crystal	symmetry	case	method	remark	formation energy [eV]
PtSi4Ti3	Pm, No. 6	neutral Ti vacancy (V(Ti)) (site 2 of 3), pure-element reservoirs, 32-atom supercell	r2SCAN	-	1.9
pyrope (Al2Mg3O12Si3)	-	neutral O vacancy (V(O)), pure-element reservoirs, 80-atom supercell	PBEsol	-	5.9
Bi2Hf3MnSc3	P-62m, No. 189	neutral Bi vacancy (V(Bi)), pure-element reservoirs, 27-atom supercell	PBEsol	-	3.3
Hf5S6Se2Te2	Cm	neutral S vacancy (site 3 of 6), 30-atom cell, from the pure elements	HSE06+D3(BJ)	doubtful: it includes the strain energy of another functional's geometry	4.9
TiMoCN	P3	neutral C vacancy, 36-atom cell, from the pure elements	r2SCAN+SOC	doubtful: it includes the strain energy of another functional's geometry	-0.2
CoO8Re2	P-3, No. 147	neutral Re vacancy (V(Re)), pure-element reservoirs, 33-atom supercell	LDA	doubtful: it includes the strain energy of another functional's geometry	11.3
BaLaO6Ti2	P4/mmm, No. 123	neutral Ti vacancy (V(Ti)), pure-element reservoirs, 30-atom supercell	PBEsol	-	6.6
GaGe3Ir4Y2	P-4m2, No. 115	neutral Ga-on-Ir antisite defect (Ga(Ir)) (site 2 of 3), pure-element reservoirs, 30-atom supercell	HSE06	doubtful: it includes the strain energy of another functional's geometry	1.8
AlTe2Y6	P-62m, No. 189	neutral Y self-interstitial (Y(i)), pure-element reservoirs, 27-atom supercell	vdW-DF3-opt1	doubtful: it includes the strain energy of another functional's geometry	1.7
In3GaAl2P6	Pm	neutral P-on-Al antisite (site 1 of 2), 24-atom cell, from the pure elements	revTPSS	doubtful: it includes the strain energy of another functional's geometry	3.1
Hf3Co2Ga4	P3	neutral Ga-on-Hf antisite, 27-atom cell, from the pure elements	r2SCAN	-	1.9
Ge3Se2TeY6	C2/m, No. 12	neutral Y vacancy (V(Y)) (next to 3 Ge, 2 Se and 1 Te), pure-element reservoirs, 36-atom supercell	r2SCAN+D3(BJ)-ATM	-	5.2
Hg2S6TeZn5	R3m, No. 160	neutral Zn vacancy (V(Zn)) (site 5 of 5), pure-element reservoirs, 42-atom supercell	r2SCAN+D3(BJ)	doubtful: it includes the strain energy of another functional's geometry	2.0
NiO10Se2V2	P-1, No. 2	neutral Se vacancy (Vac(Se)), pure-element reservoirs, 30-atom supercell	HSE06	doubtful: it includes the strain energy of another functional's geometry	5.6
Ti3FeAl3Si2	P31m	neutral Fe-on-Ti antisite, 27-atom cell, from the pure elements	LDA	doubtful: it includes the strain energy of another functional's geometry	2.0
Al5Co6Ti	Cmmm, No. 65	neutral Co vacancy (V(Co)) (next to 6 Al and 2 Ti), pure-element reservoirs, 36-atom supercell	PBEsol	-	1.2